ordered Zr0.5Ti0.5N [I41/amd] by hybrid DFT (HSE06) → computed band gap 0.00 eV
BaF2SeSr [P4mm] by r²SCAN+rVV10 → in-plane (ab) electron effective mass 0.51 m_e, me*[001] 0.49 m_e
Ni2PdY5 [I4/mcm] by DFT (r2SCAN) → Y 4d PDOS at EF (states/eV/Y atom) 1.07, Ni 3d PDOS at EF (states/eV/Ni atom) 0.28, Pd 4d PDOS at EF (states/eV/Pd atom) 0.18
Al3FePd12 [P4/mmm] by DFT (r2SCAN) → volume per atom 14.5 Å³/atom
GePt5 [C2/m] by DFT (r2SCAN) → enthalpy of formation -0.13 eV atom⁻¹
Th2Al7 [Pbam] by DFT (r2SCAN) → principal EFG component Vzz at the Th site 6.06 ×10²¹ V/m², EFG asymmetry parameter η at the Th site 0.45, absolute value of eQV_zz/h at the thorium nucleus 455 MHz, position of the highest-frequency peak in the thorium NQR spectrum 132 MHz
CuSe2Y3 [C2/m] by DFT (r2SCAN) → C11 120 GPa, C12 45.1 GPa, C13 53.2 GPa, C22 118 GPa, C23 56.1 GPa, C33 109 GPa
La2ScPd4Al3 [P-4m2] by DFT (r2SCAN) → absolute value of eQV_zz/h at the scandium nucleus 22.2 MHz, position of the highest-frequency peak in the scandium NQR spectrum 4.75 MHz
SbTe3Y4 [I4/mmm] by r²SCAN+rVV10 → unscreened Drude plasma energy 4.73 eV, minimum unscreened plasma energy over polarizations 3.73 eV, lowest plasmon energy 1.74 eV, transparency bandwidth above the plasmon resonance 0.00 eV, opaque-surface solar absorptance α_sol 51 %, luminous transmittance of a 10 nm thick film 69 %
Sc4SnSbO [Cmcm], 119Sn Mössbauer spectrum by DFT (r2SCAN) → tin isomer shift referenced to SnO2 or CaSnO3 1.70 mm/s, nuclear quadrupole splitting of Sn 0.14 mm/s, principal EFG component Vzz at the Sn site -1.68 ×10²¹ V/m², EFG asymmetry parameter η at the Sn site 0.18
AlSi3Sr4 [Pmm2] by DFT (r2SCAN) → volume-normalised absorption cross-section of a small spherical particle in water over 400–700 nm 13 μm²/μm³, volume-normalised absorption cross-section of a small spherical particle in water over 700–1350 nm 5.9 μm²/μm³
Sr2Ag3AlGe4 [P-4m2] by DFT (r2SCAN) → enthalpy of formation -0.34 eV atom⁻¹